DFT results

Compound  System  Theory  Al-Br distance in the product between the atoms that were meant to bond [Å]
hydroxylated (0001) face of α-phase Al2O3 carrying 15.3 × 10¹⁴ bridging OH/cm²  etch step *Al + *OH + HBr(g) → *Al-Br + H2O(g) (HBr turning OH into H2O), simulation cell with a 1.37 nm² cross-section parallel to the surface  r2SCAN+rVV10  4.15